{"formula": "4H-carborundum", "case": "substitutional Se on the C site, in its lowest form at each charge", "xc": "DD-r2SCAN", "remark": "its two charges lie on unlike sites or axes; not checked against measurements", "transition level ε(+/2+) measured from the VBM [eV]": 2.56, "pressure coefficient of ε(+2/+1) − E_V [meV/GPa]": 5, "rate of change with pressure of E_C − E_T for the (+2/+1) level [meV/GPa]": -2}
{"formula": "rutile TiO2", "case": "(111) film at +1% biaxial strain, space group C2/c, the ideal rutile cell's axes a ≤ b, single domain at 0 K and fixed strain", "xc": "LDA", "remark": "the same calculation in r2SCAN+rVV10 missed its lab check; its symmetry isn't settled; undoped rutile TiO2 comes out much too soft", "smallest principal component of the static permittivity tensor": 201, "intermediate principal static dielectric constant": 264, "maximum principal static relative permittivity": 570}
{"formula": "the aqueous equilibrium [Sn(H2O)5]²⁺ + C6H4O2²⁻ ⇌ [Sn(C6H4O2)(H2O)2] + 3 H2O", "case": "ligand, in any protonation state: catecholate", "xc": "DLPNO-CCSD(T)/CBS//B3LYP-D4 plus ωB97M-V/SMD solvation with no outer waters", "remark": "the same calculation in ωB97M-V/SMD missed its lab check; the method's mean absolute error on like measurements is 9.5 log units", "log10 K_assoc at T = 25 °C": 42.6}
{"formula": "monoclinic HfO2", "sg": "P21/c", "case": "interstitial B, charge -2, spin 1/2, about C1 symmetry, nucleus: B with 1 O at 1.48 Å and 5 Hf at 2.26 to 2.83 Å, part of the defect and with the most spin", "xc": "HSE06", "remark": "this charge is never the stable one; in a test radical the isotropic part was over 25% off the all-electron value", "principal ¹¹B hyperfine coupling constant of smallest magnitude [MHz]": -2.82, "principal ¹¹B hyperfine coupling constant with the second-largest absolute value [MHz]": -6.33, "¹¹B principal hyperfine component A_zz (largest in magnitude) [MHz]": 77.8, "core polarisation term of the ¹¹B isotropic HFCC [MHz]": -35.4}
{"formula": "amorphous Ga2O3", "case": "Ga atom (neighbours O at 1.84, 1.84, 1.85 and 1.86 Å; nearest metal Ga at 3.09 Å; 4.5 Å from the defect) at an O vacancy holding one H (charge 0; as H on metal; the missing O was bonded to 3 Ga; nearest metals Ga at 1.8 Å, Ga at 2.0 Å, Ga at 2.2 Å, Ga at 3.2 Å and Ga at 3.3 Å)", "xc": "r²SCAN", "remark": "a learned potential made the glass; this form is never the stable one in HSE06", "s-like net spin within the atom's PAW radius [electrons]": 0.006, "on-site p spin magnetisation within the PAW radius [electrons]": 0.004, "net spin of d character in the atom's projector augmented-wave sphere [electrons]": 0.001}
{"formula": "Si_db (back-bonded to three O) near the interface of a nitrided SiO2 film on a Si(001) substrate", "case": "5.8 Å into the amorphous SiO2 from interface 1, total charge 0, reaction: Si• + H2 → Si-H + H", "xc": "HISS + transition-state theory with a kT/h prefactor", "remark": "one path at one site in one model; the same calculation in HSE06 missed its lab check", "log10(k_forward [s⁻¹]), ZPE included, at 125 °C": 9.8, "log10(k_forward [s⁻¹]), ZPE included, at 400 °C": 11.3, "log10 of the reverse-reaction rate per second with zero-point vibrational energy correction, 125 °C": 10.0, "log10 of the reverse-reaction rate per second with zero-point vibrational energy correction, 400 °C": 11.4}
{"formula": "amorphous SiO2 surface with a coverage of 4.1 OH/nm²", "case": "etch step (*O)3SiF + CHF3(g) → (*O)2SiF2 + *OCHF2 (CHF3 breaking the Si-O back bond), at the Si that starts bonded to F at 1.58, O at 1.60, O at 1.61 and O at 1.63 Å, whose 1.63 Å bond breaks, 1.45 nm² cell", "xc": "r2SCAN+rVV10", "remark": "one patch of a glass that a learned potential made; one site of one small amorphous model; the reference surface relaxed to a lower form; the saddle may be that of another motion; the surface is metastable, as it has a lower form", "zero-point energy term ΔZPE in the reaction barrier from the adsorbed state [eV]": -0.10, "zero-point vibrational energy (ZPVE) contribution to the transition state energy relative to isolated reactants [eV]": -0.07}
{"formula": "H-covered GaN(0001), strained by +1.5% in its plane", "case": "reaction H* + H* → H2(g) (recombinative desorption) at two neighbouring top atoms (Ga-H and Ga-H), H on three top atoms in four, 1.08 nm² cell", "xc": "transition-state theory on HSE06-D3(BJ)//r2SCAN+rVV10", "remark": "r2SCAN+rVV10 missed its lab check on barriers", "log10 k (k in s⁻¹) at 700 °C": 1.3, "log10 k (k in s⁻¹) at 900 °C": 3.7, "log10 k (k in s⁻¹) at 1100 °C": 5.4}
{"formula": "Mo(110), with half a layer of O in threefold hollows (2×1)", "case": "Ge atom (bonded to 4 H) of intact adsorbed GeH4, coverage 0.89 per nm²", "xc": "r2SCAN on r2SCAN+rVV10 geometries", "remark": "at best metastable, as a reacted form is lower", "ground-state QTAIM charge of Ge [e]": 1.25, "Q_Bader of Ge (final state, incl. core-hole charge) [e]": 1.05, "Bader electron gain ΔN of the adsorbate in response to core ionization (overestimates the transferred charge)": 0.59}
{"formula": "a-SiO2/a-InGaZnO4 stack", "case": "Si atom (bonded to 4 O at 1.61 to 1.65 Å; 0.2 Å into the amorphous SiO2 from the interface) in a stack", "xc": "PBEsol ΔSCF on HSE06 geometries", "remark": "atoms' shifts narrowly missed their lab check; one small model of the interface; the frozen core made Si's shifts 12% too large in test molecules", "ΔE_B(Si 2p) referenced to the average line position inside the a-SiO2 layer [eV]": -0.21, "Si 2p XPS shift (initial-state part, referenced to the average peak position inside the amorphous SiO2 film) [eV]": 0.27, "ΔBE(Si 2p) from final-state screening (vs. a-SiO2 interior average) [eV]": -0.48}
{"formula": "amorphous In-Ga-Zn-O (In:Ga:Zn = 2:1:3)", "case": "Zn atom (bonded to 4 O; 3.35 Å from the defect) at interstitial H (charge -1; as H on metal; nearest metals Zn at 1.6 Å, Zn at 1.7 Å, In at 2.9 Å, In at 3.1 Å and Zn at 3.3 Å)", "xc": "LAK on r2SCAN geometries", "remark": "such values missed their lab check; a learned potential made the glass; usually not the lowest form at this charge", "⁶⁷Zn NMR quadrupolar coupling parameter C_Q [MHz]": 35.8}
{"formula": "the reaction Ni(tmeda)Cl2* + SiH3* → Ni(tmeda)Cl* + SiH3Cl* on Ni/Si-terminated NiSi(111)", "case": "tmeda: tetramethylethylenediamine", "xc": "RPBE//rev-vdW-DF2", "remark": "this method puts whole depositions too far uphill", "reaction energy with each species adsorbed separately [eV]": -0.53}
{"formula": "amorphous Ga-Zn oxide (Ga:Zn = 2:1)", "case": "O atom (bonded to 2 Ga and 2 Zn; to 1 Ga and 2 Zn without the defect; 3.93 Å from the defect) at interstitial H (charge -1; as H on metal; nearest metals Zn at 1.7 Å, Zn at 1.8 Å, Zn at 1.9 Å, Ga at 3.1 Å and Ga at 3.5 Å)", "xc": "r²SCAN", "remark": "not checked against measurements; a learned potential made the glass; usually not the lowest form at this charge; includes a lasting rearrangement of the glass; without the cell's charged background, about 0.2 eV higher per unit of positive charge; with the core hole its sign may differ", "O 1s binding energy shift without final-state effects, relative to the O average in the defect-free film [eV]": -0.01, "defect-induced initial-state shift in the O 1s binding energy of the same atom [eV]": 0.49}
{"formula": "amorphous InGaZnO4 (cooled at 270 K/ps)", "case": "O atom (neighbours Zn at 1.93 Å (which has 4 O), Zn at 2.02 Å (4 O), Zn at 2.02 Å (4 O), Zn at 2.18 Å (5 O); 2.42 Å from the defect) with the most spin in its sphere at interstitial H (charge 0; as H on metal; nearest metals Zn at 1.7 Å, Zn at 1.7 Å, Zn at 2.6 Å, Zn at 2.7 Å and Zn at 3.0 Å)", "xc": "LAK on r2SCAN geometries", "remark": "a learned potential made the glass; this form is never the stable one in HSE06", "s-like net spin within the atom's PAW radius [electrons]": 0.008, "on-site p spin magnetisation within the PAW radius [electrons]": 0.220}
{"formula": "polar orthorhombic (Pca21) HfO2 with Sr on 3.12% of the cation sites and compensating vacancies on 1.56% of the O sites", "case": "(111) film at +2% biaxial strain, one quasi-random Hf31SrO63 cell", "xc": "r2SCAN+rVV10", "average volume per cation [Å³]": 34.13, "mean displacement of the anions along the polar axis from the cubic fluorite positions [Å]": 0.261, "average in-plane stress (positive = tensile, negative = compressive) [GPa]": 6.6}
{"formula": "La7Pt3", "sg": "P63mc", "case": "r2SCAN structure", "xc": "LAK", "specific Sharvin conductance, (0001) plane [×10¹⁵ S/m²]": 0.262, "specific Sharvin conductance, (10-10) plane [×10¹⁵ S/m²]": 0.209, "specific Sharvin conductance, (11-20) plane [×10¹⁵ S/m²]": 0.213, "specific Sharvin conductance, (10-11) plane [×10¹⁵ S/m²]": 0.241}